At the HISS level, ordered AlP0.6As0.4 (C2) (remark: doubtful) shows an electron effective mass m* of 0.31 m0.
At the HSE12s level, Rh3LiNa2S6 (R-3) (remark: doubtful) shows an electron effective mass m* of 0.41 m0.
At the mTASK level, Cs2IBr3 (Cm) (remark: doubtful) shows an electron effective mass m* of 3.64 m0.
According to HSE12s, Na2CrO4 (I-42m) has an electron effective mass m* of 2.95 m0.